Computed values

| crystal | symmetry | theory | C$_{33}$ [GPa] | C$_{44}$ [GPa] | Poisson's ratio (Voigt–Reuss–Hill average) | longitudinal sound velocity v$_l$ (polycrystalline) [km/s] | transverse acoustic velocity v$_T$ in polycrystalline form [km/s] | Debye temperature from elastic constants [K] |
|---|---|---|---|---|---|---|---|---|
| NbW$_4$Mo | P3m1, trigonal | DFT-PBEsol | 456.7 | 146.7 | 0.301 | 5.409 | 2.888 | 382.3 |